DFT results

compound	space group	theory	result
WK₃N₃	Cmcm, no. 63	r²SCAN	electrons per atom (filled shells, K 3p) 6.0; band centre from the valence band top (filled shells, K 3p) -13.80 eV; electrons per atom (filled shells, W 5d) 3.6; band centre from the valence band top (filled shells, W 5d) -3.16 eV; electrons per atom (filled shells, N 2p) 4.3; band centre from the valence band top (filled shells, N 2p) -1.77 eV
Ga₄K₂O₇	P3̄1m, no. 162	r²SCAN	hole mass (in the ab plane) 2.1 m_e; hole mass (along c) 6.8 m_e